Simulation summary

uncovered (1̄11) face of HfO₂ in the monoclinic phase, recoil ejection of Hf from the surface, kick along the outward normal to the Hf atom, which has 6 Hf-O bonds to the surface and lies 0.91 Å below the highest atom, 1.31 nm² cell at 0 K, one trajectory after a recoil of 17.38 eV, the departing fragment being the kicked atoms with any ligands that hung on them, less any that have broken away by r2SCAN molecular dynamics -> normal-component kinetic energy of the leaving fragment at 143.48 fs 1.46 eV, normal-component kinetic energy of the leaving fragment at 187.42 fs 0.79 eV, normal-component kinetic energy of the leaving fragment at 246.3 fs 0.54 eV